According to DFT-r2SCAN, a neutral missing Cr atom (VCr) in Nb2WCrC2 in P4mm (calculated in a cell of 24 atoms) has a largest displacement of a host atom of 0.109 Å.
At the DFT-r2SCAN level, the neutral arsenic self-interstitial (As$_\text{i}$) in trigonal SrCaAg$_{2}$As$_{2}$ in No. 164 (24-atom supercell) shows a largest displacement of a host atom of 1.158 Å.
At the DFT-r2SCAN level, a neutral carbon interstitial defect (C$_\text{i}$) in tetragonal Ca$_{8}$As$_{5}$Se in No. 82 (28-atom supercell) shows a largest displacement of a host atom of 0.443 Å.
At the DFT-r2SCAN level, a neutral helium interstitial defect (He$_\text{i}$) in monoclinic BaCoS$_{2}$O$_{8}$ in No. 12 (36-atom supercell) shows a largest displacement of a host atom of 0.063 Å.
At the DFT-r2SCAN level, a neutral boron interstitial defect (B$_\text{i}$) in rhombohedral Mg$_{4}$Au$_{3}$Bi in No. 166 (32-atom supercell) shows a largest displacement of a host atom of 1.156 Å.
At the DFT-r2SCAN level, a neutral carbon interstitial defect (C$_\text{i}$) in hexagonal Ni$_{3}$Zn$_{4}$ in No. 176 (28-atom supercell) shows a largest displacement of a host atom of 0.256 Å.
At the DFT-r2SCAN level, a neutral H interstitial in Ag9Cu3Sn4 in Pm (32-atom cell) shows a largest displacement of a host atom of 0.181 Å.
At the DFT-r2SCAN level, neutral antisite yttrium on the ruthenium sublattice (Y$_\text{Ru}$) in tetragonal YRu$_{2}$Ga$_{2}$C in No. 123 (24-atom supercell) shows a largest displacement of a host atom of 0.157 Å.
According to DFT-r2SCAN, a neutral Al interstitial in InAl5Sb6 in P3m1 (48-atom cell) has a largest displacement of a host atom of 0.083 Å.
At the DFT-r2SCAN level, a neutral oxygen vacancy (V$_\text{O}$) (site 12 of 12) in triclinic PbBi$_{3}$Fe$_{3}$TiO$_{12}$ in No. 1 (40-atom supercell) (remark: not the ground state) shows a largest displacement of a host atom of 0.382 Å.
At the DFT-r2SCAN level, a neutral O interstitial in Sr4TiCoO8 in Cmmm (28-atom cell) shows a largest displacement of a host atom of 1.053 Å.
At the DFT-r2SCAN level, the neutral gold self-interstitial (Au$_\text{i}$) in hexagonal MgAu$_{6}$In in No. 187 (24-atom supercell) shows a largest displacement of a host atom of 0.687 Å.
At the DFT-r2SCAN level, a neutral H interstitial in Mn6Ga5 in P63/mmc (44-atom cell) shows a largest displacement of a host atom of 0.202 Å.
According to DFT-r2SCAN, a neutral boron interstitial defect (B$_\text{i}$) in monoclinic LaAg$_{6}$Al$_{6}$ in No. 12 (26-atom supercell) has a largest displacement of a host atom of 0.730 Å.
According to DFT-r2SCAN, the neutral germanium self-interstitial (Ge$_\text{i}$) in tetragonal Ba$_{2}$CuGa$_{3}$Ge$_{4}$ in No. 115 (30-atom supercell) has a largest displacement of a host atom of 1.170 Å.
According to DFT-r2SCAN, the neutral calcium self-interstitial (Ca$_\text{i}$) in tetragonal Ca$_{4}$MgAg in No. 123 (24-atom supercell) has a largest displacement of a host atom of 1.070 Å.